Calculated properties

r2SCAN predicts that an O atom (of a hydroxyl; neighbours Ga at 1.94 Å (which has 4 O), Zn at 1.98 Å (4 O); H at 1.000 Å; 1.0 Å from the defect) at interstitial H (charge -1; as a hydroxyl; nearest metals Ga at 2.3 Å, Zn at 2.4 Å, Zn at 2.7 Å, Ga at 2.8 Å and In at 2.9 Å) in InGaZnO4 in a low-density amorphous state at 5.53 g/cm³ (remark: not checked against measurements; a learned potential made the glass; metals trap two of the electrons, and in HSE06 such forms are almost never as stable as charge +1; without the cell's charged background, about 0.2 eV higher per unit of positive charge; with the core hole its sign may differ) has an initial-state O 1s binding-energy shift (relative to its element's mean in the defect-free film) of 0.51 eV and an initial-state O 1s binding-energy shift (relative to the same atom without the defect) of 0.53 eV.

transition-state theory on HSE06-D3(BJ)//r²SCAN+rVV10 gives the reaction [C2H3O2]* + HfCp2Me2 → Me* + [C2H3O2]Hf(C5H5)2Me (HfCp2Me2 = bis(cyclopentadienyl)dimethylhafnium) at a full inhibitor layer of acetic acid (bound by AcOH + NH2* → C2H3O2* + NH3; 4.3 per nm²) on amorphous Si3N4 with 4.3 NH2 and 4.3 NH per nm² (1.16 nm² cell, gas at 10 Pa) (remark: not checked against measurements; from a constrained structure, not a true saddle; its edge-sharing tetrahedra may be unusually reactive; one patch of a glass that a learned potential made; other bonds change too; the slab has a lower form; the true top may be higher; with estimated vibrations) a log10 of the net rate per site in s⁻¹, ignoring competing reactions (150 °C) of -24.8, a log10 of the net rate per site in s⁻¹, ignoring competing reactions (250 °C) of -20.6 and a log10 of the net rate per site in s⁻¹, ignoring competing reactions (350 °C) of -17.8.

DD-PBE0 gives O_i defect in amorphous In-Ga-Zn oxide, cation ratio In:Ga:Zn = 4:1:1 (at a site where it rests at charge 0 as a peroxide ion, with O bonded to In at 2.32 Å, In at 2.35 Å, Zn at 2.49 Å, and O bonded to In at 2.24 Å, In at 2.27 Å, In at 2.62 Å, Fermi level at the conduction band minimum, against ½O2) (remark: a learned potential made the glass; not checked against measurements, and a related check on crystals missed; a single hole may be bound too weakly; one site in one model; includes a lasting rearrangement of the glass) a formation energy (charge -1) of 0.06 eV.

RPBE at r²SCAN's lattice predicts that a F-on-O substitution next to H at an interstitial site in alpha-quartz SiO2 (No. 154) (charge 0, C1 symmetry, local vibrational mode: the 3rd highest of 4, mainly a stretch of Si-F, in a phonon gap) (remark: its lab check passed, but had no case like this) has a harmonic wavenumber of 896 cm-1.

r2SCAN predicts that a N-on-Ga antisite in hexagonal GaN (ground-state structure at each charge state q) (remark: not checked against measurements) has a relaxation volume (charge +2, Fermi level at the valence band top) of 0.2 Å³, a relaxation volume (charge +2, Fermi level at the conduction band bottom) of 11.6 Å³, a slope of the formation energy with tensile biaxial strain in the (001) plane (charge +2, Fermi level at the valence band top) of -134 meV/%, a slope of the formation energy with tensile strain under uniaxial stress along [100] (charge +2, Fermi level at the valence band top, minimum over orientations) of -95 meV/% and a slope of the formation energy with tensile strain under uniaxial stress along [100] (charge +2, Fermi level at the valence band top, maximum over orientations) of 55 meV/%.

PBEsol ΔSCF on r²SCAN+rVV10 geometries gives a C atom (in CO; bonded to O, and to Ru of the surface) of the adsorbed product of the step Ru(dmbd)(CO)3 → Ru(dmbd)(CO)2* + CO* (dmbd = 2,3-dimethylbutadiene) on O-precovered Ru(0001) (0.25 ML, hcp sites, 2×2) (areal coverage of 0.99 per square nanometer) (remark: its lab check passed, but had no case like this; the product may have lower forms) a core-level C 1s binding energy (from the Fermi level, calibrated to one measured line) of 285.65 eV.

DD-r²SCAN + one-dimensional multiphonon theory with HSE06 coupling gives a Cr-on-Hf substitution in baddeleyite-type HfO2 (N↑ − N↓ equivalent to 1 μB at q = +1 and 2 μB at q = 0) (remark: the host also self-traps holes; from an extrapolated curve; such values missed their lab check badly, and real capture can be far faster) a direct multiphonon capture cross-section at 300 K (hole capture at charge 0) of 1.2e-15 cm².

r2SCAN predicts that an O atom (bonded to 2 In and 2 Zn; 2.62 Å from the defect) at interstitial H (charge -1; as H on metal; nearest metals In at 1.9 Å, In at 1.9 Å, In at 3.0 Å, In at 3.1 Å and In at 3.4 Å) in amorphous In-Zn oxide (In:Zn = 2:1) (remark: not checked against measurements; a learned potential made the glass; the structure isn't a minimum in HSE06; usually not the lowest form at this charge; without the cell's charged background, about 0.2 eV higher per unit of positive charge; with the core hole its sign may differ) has an initial-state O 1s binding-energy shift (relative to its element's mean in the defect-free film) of 0.06 eV and an initial-state O 1s binding-energy shift (relative to the same atom without the defect) of -0.26 eV.

r2SCAN predicts that fluorine trapped by the aluminum vacancy in tetragonal Al3 Ru2 (No. 139) (energetically preferred site on the Al sublattice) (remark: not checked against measurements) has a log10 of the vacancies per host atom needed to trap half of the F (100 °C) of -24.0, a log10 of the vacancies per host atom needed to trap half of the F (400 °C) of -13.6 and a log10 of the vacancies per host atom needed to trap half of the F (800 °C) of -8.7.

optB88-vdW//rev-vdW-DF2 predicts that the surface reaction CHC(O)O_ads → CC(O)O_ads + H_ads on single-crystal Mo(110) (remark: not checked against measurements) has a reaction energy (each species adsorbed separately) of -0.22 eV.

binary-encounter-Bethe (BEB) theory on Hartree-Fock orbitals with an ωB97M-V threshold gives gaseous Sb(OH)3 (name: trihydroxoantimony) (remark: not checked against measurements) a total electron-impact ionization cross section at 12 eV of 0.188 Å², a total electron-impact ionization cross section at 15 eV of 0.752 Å², a total electron-impact ionization cross section at 20 eV of 2.44 Å², a total electron-impact ionization cross section at 30 eV of 5.24 Å², a total electron-impact ionization cross section at 50 eV of 7.80 Å² and a total electron-impact ionization cross section at 70 eV of 8.61 Å².

r²SCAN-D4/SMD//B3LYP-D4 gives the aqueous-phase hydrolysis of the Si-C linkage by water in the Si(NH2)3-CH2SiH3 cluster representing SiCN (3 additional explicit water molecules, pure water, associative mechanism) (remark: this method missed its lab check; probably overstates the barrier, as another protonated group would leave first) a Gibbs energy barrier at 25 °C (largest rise from the reactants or any minimum reached first, even off the path) of 128.2 kJ/mol and a log10 of the Eyring rate per bond in s⁻¹ (25 °C, in pure water) of -9.7.

PBEsol gives wurtzite GaN alloyed with Gd at 16.7% of the cation sites ((0001) film, ε_xx = ε_yy = -2%, single SQS cell (Ga40Gd8N48)) (remark: not checked against measurements) a longitudinal sound speed along c at open circuit of 6.76 km/s.

r2SCAN predicts that an O atom (bonded to 3 In; 2.46 Å from the defect) at interstitial H (charge +1; as a hydroxyl; nearest metals In at 2.6 Å, In at 2.6 Å, In at 2.7 Å, In at 3.1 Å and In at 3.3 Å) in amorphous In2O3 (remark: such values missed their lab check; a learned potential made the glass) has a quadrupole coupling C_Q of ¹⁷O of 4.70 MHz and a field-gradient asymmetry η of 0.65.

RPBE on rescaled r²SCAN geometries predicts that a freestanding 1.15-nm-thick (111)-oriented thin film of cubic Al (No. 225) (slab of 5 atomic layers, ordered H adlayer (7.3 atoms/nm²) on the top surface, 300 K, transport along [10-1]) (remark: not checked against measurements) has a ballistic conductance per width of 15.4 G₀/nm, a ballistic conductance per cross-sectional area of 1.02 ×10¹⁵ S/m², a ratio to the bulk's ballistic conductance per area of 0.706, a ratio to the bulk's conductivity (at the same constant relaxation time) of 0.468 and a ratio to the clean film's ballistic conductance (along the same crystal direction) of 0.761.

HSE06 predicts that N interstitial impurity inside a free-standing octahedral (1T) SnSe2 monolayer (remark: the defect holds the carrier little better than the perfect sheet does; the same atoms are lower as another defect; such values missed their lab check) has a transition level above valence band (+2/+1) of -0.18 eV, a transition level below conduction band (+2/+1) of 1.71 eV and a transition level relative to the vacuum level (+2/+1) of -6.76 eV.

HSE06 gives an adatom of Ni on free-standing monolayer phosphorene (remark: the carrier is lower when delocalised; the same atoms are lower as another defect; such values missed their lab check) a transition level above valence band (0/-1) of 1.95 eV, a transition level below conduction band (0/-1) of -0.35 eV and a transition level relative to the vacuum level (0/-1) of -3.51 eV.

rev-vdW-DF2 predicts that the cyclic adsorbate cyclo[C(CF3)CHC(CF3)OSiHO] on an Ir(111) slab (remark: this method missed its lab check) has a formation energy (against HF(g), CH4(g), H2O(g), SiH4(g) and H2(g)) of 5.66 eV.

r2SCAN gives a Ta-on-In substitution in zinc-blende InP (No. 216) (charge-neutral, N↑ − N↓ = 2) a displacement of Ta from the lattice site of 0.00 Å.

scalar-relativistic CCSD(T) gives the isolated neutral Tc–W diatomic system (vs. E_cm, classical scattering on the repulsive part of V(r), lowest state found) (remark: not checked against measurements; less sure, as one determinant describes the pair poorly) a momentum-transfer cross section (at 100 eV) of 4.62 Å².

PBEsol predicts that tetragonal Te1 Zr3 (No. 82) (geometry optimized at the r²SCAN level) has a mean Fermi velocity of 1.56 ×10⁵ m/s.

ωB97X-D3(BJ) gives the reactant complex of the gas-phase reaction Si(CH3)2(N(CH3)2)2 + C6H5OH → Si(CH3)2(OC6H5)(N(CH3)2) + HN(CH3)2 (singlet; second reactant: a molecular model of a phenolic hydroxyl; surface modeled: an oxidised carbon mask, or a resist) an entropy at 298 K and 1 bar relative to the separated reactants of -173.6 J/(mol K) and a total Hirshfeld charge on the first reactant's atoms of 0.10 e.

ωB97X-D3(BJ) gives gaseous POF⁺ (doublet, cation of: fluorooxophosphorus) a Hirshfeld charge on the P atom of 0.97 e, a Hirshfeld charge on the O atom of -0.04 e, a Hirshfeld charge on the F atom of 0.06 e, a Hirshfeld spin population on the P atom of 0.48, a Hirshfeld spin population on the O atom of 0.41 and a Hirshfeld spin population on the F atom of 0.11.

scalar-relativistic PBE0 gives the isolated neutral He–Kr diatomic system (lowest state found, referenced to the free atoms) (remark: the same calculation in r2SCAN missed its lab check on noble gases' repulsion below 80 eV) an interaction energy (2.2 Å apart) of 0.457 eV, an interaction energy (2.4 Å apart) of 0.214 eV, an interaction energy (2.6 Å apart) of 0.096 eV, an interaction energy (2.8 Å apart) of 0.040 eV and an interaction energy (3 Å apart) of 0.015 eV.